Calculated properties

Calculations on Sr2Ni3AuZn4 in Amm2 with AM05 yield a density of states within about 0.4 eV of the Fermi energy of 0.521 states/eV per atom.
With r2SCAN+rVV10, we obtain for MgZnSn2O6 in R3, no. 146 a hole conductivity effective mass (directional harmonic mean) of 2.039 m0.